Computed values

formula; space group; method; lattice constant a [Å]; lattice constant c [Å]; density [g/cm³]; mean distance to the nearest neighbour [Å]
trigonal AlGa₃In₂N₆; P3m1, #156; DFT-PBEsol; 3.278; 16.16; 6.070; 1.957